First-principles data

| compound | space group | functional | remark | result | measured |
|---|---|---|---|---|---|
| (113) Mg2Pt7Au surface | P4/mmm, tetragonal | r²SCAN | - | surface energy σ 1.63 J m-2 | - |
| RbNaTlGaF6 | F-43m, cubic | r²SCAN | - | bulk modulus B0 51 GPa | - |
| (10-10) tantalum nitride surface | P63/mmc, hexagonal | r²SCAN | - | work function 4.07 eV | TaN (phase not stated): work function 4.3 eV (film, approximate, gate metal) |
| LaDyAl2O6 | Pmn21 | SCAN | 4f moments left out | magnetic moment per atom 0.00 μ_B/atom | - |
| X1-lanthanum oxyorthosilicate | - | HSE | without LO-TO splitting | highest Γ-point phonon frequency 1010 1/cm | - |
| Ti2InN | P63/mmc, hexagonal | r²SCAN | - | Wulff-averaged surface energy 1.64 J m-2; surface area fraction of the dominant form on the equilibrium crystal shape 43 %; equilibrium morphology flatness 1; particle elongation (Gibbs–Wulff construction) 1.26; ECS sphericity 0.92; formation energy at a particle size of 5 nm -1.020 eV per atom | - |
| Ac4Ni3Ir | Pmm2, orthorhombic | r²SCAN | - | bulk modulus B0 53 GPa | - |
| Ta9W | Cmmm, orthorhombic | r2SCAN+rVV10 | - | magnetic moment per atom 0.00 μ_B/atom | - |